Calculated properties

formula; symmetry; case; theory; remark; result
O1-NiO2; -; Cr dopant on a Ni site, substitution level 1/9; rVV10; -; "net spin moment of the cell 2 μB; largest spin moment on one atom 1.588 μB"
Sr2LaTaO6; P21/c; neutral Sr vacancy, periodic cell with 40 atoms; r2SCAN meta-GGA; -; net spin moment of the cell 0.000 μB
Rb2TeO4; I4/mmm; neutral Rb vacancy, 35-atom cell; r2SCAN meta-GGA; -; "net spin moment of the cell 1 μB; largest spin moment on one atom 0.064 μB"
Ni2InTaO6; R3; N dopant on an O site (site 1 of 2), substitution level 1/24; r2SCAN meta-GGA; -; "net spin moment of the cell 1 μB; largest spin moment on one atom 1.637 μB"
dolomite-type BaB2SnO6; -; Nb dopant on a Sn site, substitution level 1/4; AM05; -; "net spin moment of the cell 1 μB; largest spin moment on one atom 0.714 μB"
Al6BP7; R3m; Se substituting for P (site 4 of 7), 1 in 21; r2SCAN meta-GGA; doubtful; "net spin moment of the cell 0.441 μB; largest spin moment on one atom 0.011 μB"
NaTlO; Pmmn; Pb dopant on a Tl site, substitution level 1/8; TPSS; doubtful; "net spin moment of the cell 0.000 μB; largest spin moment on one atom 0.000 μB"
MnAl; Pm-3m; Mg substituting for Mn, 1 in 16; r2SCAN+rVV10; doubtful; net spin moment of the cell 47.94 μB
In6P3AsSb2; Pm; neutral As on the In site (site 4 of 6), periodic cell with 24 atoms; GAM; -; "net spin moment of the cell 0.061 μB; largest spin moment on one atom 0.010 μB"
Hf3Sn2S5Se5; P3m1; Cr dopant on a Sn site (site 2 of 2), substitution level 1/6; r2SCAN+rVV10; doubtful: the moment doesn't fit the electron count, so bands are partly filled on this k-mesh; "net spin moment of the cell 2.262 μB; largest spin moment on one atom 2.809 μB"
BaTiO3; C2221; H substituting for O (site 5 of 5), 1 in 18; r2SCAN meta-GGA; -; "net spin moment of the cell 0.936 μB; largest spin moment on one atom 0.309 μB"
Rb2NaInI4; P2/m; Te dopant on an I site (next to 2 In, 1 Na and 3 Rb), substitution level 1/16; N12; -; "net spin moment of the cell 1.002 μB; largest spin moment on one atom 0.180 μB"
ReCl2Br2; Immm; neutral Br interstitial, 30-atom cell; rVV10; -; "net spin moment of the cell 1 μB; largest spin moment on one atom 0.838 μB"
MgCdZn2O4; I-42m; neutral Mg vacancy, 32-atom cell; SCAN; -; "net spin moment of the cell 2 μB; largest spin moment on one atom 0.367 μB"
ZnAl2O4 spinel; -; Ag dopant on an Al site, substitution level 1/8; BEEF-vdW; doubtful: the moment doesn't fit the electron count, so bands are partly filled on this k-mesh; "net spin moment of the cell 1.873 μB; largest spin moment on one atom 0.608 μB"
RbScCr2O8; C2/m; neutral H in an interstitial position, periodic cell with 48 atoms; DFT (PBEsol); -; "net spin moment of the cell 1 μB; largest spin moment on one atom 0.576 μB"
Mo2SSeTe2; -; neutral Mo vacancy (next to 1 S, 2 Se and 3 Te) in a sheet, periodic cell with 36 atoms; DFT-LDA; doubtful: the moment doesn't fit the electron count, so bands are partly filled on this k-mesh; "net spin moment of the cell 1.014 μB; largest spin moment on one atom 0.186 μB"
InFeB2O6; R-3; Al substituting for In, 1 in 4; DFT (PBEsol); not the ground state; "net spin moment of the cell 20 μB; largest spin moment on one atom 3.989 μB"
BiNiF6; R-3; Cd dopant on a Ni site, substitution level 1/4; HSEsol; doubtful; net spin moment of the cell 2 μB
Pb3O4; Pbam; B substituting for O (4-fold site), 1 in 16; r2SCAN+rVV10; doubtful: it relaxed to a cell whose proportions differ from the given one's by over 8%; "net spin moment of the cell 1 μB; largest spin moment on one atom 0.351 μB"
NaTl3Cu4Te2O12; C2/m; Ag dopant on a Cu site, substitution level 1/8; HSE06 hybrid DFT; "not the ground state; doubtful: the cells may be in different spin or electronic states, so their differences needn't come from the stated change"; net spin moment of the cell 6 μB
In5Ga2AsSb6; Cm; neutral Ga vacancy (next to 1 As and 3 Sb), periodic cell with 42 atoms; r2SCAN+D3(BJ); doubtful: the moment doesn't fit the electron count, so bands are partly filled on this k-mesh; "net spin moment of the cell 1.454 μB; largest spin moment on one atom 0.179 μB"
H3OBr; -; neutral Br vacancy in a sheet, 35-atom cell; r2SCAN meta-GGA; -; "net spin moment of the cell 1 μB; largest spin moment on one atom 0.036 μB"
Ba2WO5; Pnma; Mn dopant on a W site, substitution level 1/4; r2SCAN+rVV10; -; "net spin moment of the cell 1 μB; largest spin moment on one atom 1.114 μB"